{"formula": "titanium(II) oxide", "sg": "P-62m", "xc": "r2SCAN+U", "log moment slope with log volume": 5.24, "hydrostatic bulk modulus [GPa]": 190}
{"formula": "Mo3CrB4", "sg": "Imm2", "xc": "DFT-r2SCAN", "log moment slope with log volume": 3.93, "hydrostatic bulk modulus [GPa]": 292}
{"formula": "Hf3Mn2In3", "sg": "P-62m", "xc": "DFT-r2SCAN", "log moment slope with log volume": 1.20, "hydrostatic bulk modulus [GPa]": 92.9}
{"formula": "NdCoSb2", "sg": "P4/nmm", "xc": "DFT-r2SCAN", "remark": "4f moments left out", "log moment slope with log volume": 1.14, "hydrostatic bulk modulus [GPa]": 73.0}
{"formula": "AgNb3VS8", "sg": "R3m", "xc": "r2SCAN+rVV10", "log moment slope with log volume": 0.80, "hydrostatic bulk modulus [GPa]": 48.4}
{"formula": "CeCuSn", "sg": "P6_3mc", "xc": "DFT-r2SCAN", "log moment slope with log volume": 0.11, "hydrostatic bulk modulus [GPa]": 62.8}
{"formula": "HfCoRhCu", "sg": "Pmmm", "xc": "DFT-r2SCAN", "log moment slope with log volume": 1.92, "hydrostatic bulk modulus [GPa]": 185}
{"formula": "FePt5P", "sg": "P4/mmm", "xc": "DFT-r2SCAN", "log moment slope with log volume": 0.22, "hydrostatic bulk modulus [GPa]": 240}
{"formula": "V6AuAl", "sg": "Pm-3", "xc": "DFT-r2SCAN", "log moment slope with log volume": 4.45, "hydrostatic bulk modulus [GPa]": 140}
{"formula": "Fe2IrGa", "sg": "F-43m", "xc": "DFT-r2SCAN", "log moment slope with log volume": 0.77, "hydrostatic bulk modulus [GPa]": 197}
{"formula": "Ti2VCo3", "sg": "P-3m1", "xc": "DFT-r2SCAN", "log moment slope with log volume": 1.51, "hydrostatic bulk modulus [GPa]": 173}
{"formula": "CaZr2Zn6", "sg": "P6/mmm", "xc": "DFT-r2SCAN", "log moment slope with log volume": 0.42, "hydrostatic bulk modulus [GPa]": 87.1}